In2SbAs (P-4m2) by HSEsol (remark: doubtful: it includes the strain energy of another functional's geometry) => alloy formation enthalpy from the F4̄3m parent compounds InSb and InAs 19.77 meV/atom
ordered InSb₀.₇₅As₀.₂₅ (P4̄3m) by optB88-vdW => alloy formation enthalpy from the F4̄3m parent compounds InSb and InAs 14.39 meV/atom